Calculations on Zn$_{2}$BNbAs$_{4}$ in I$\bar{4}$, No. 82 with DFT (PBEsol) yield an average volume per atom of 20.3 Å^3/atom.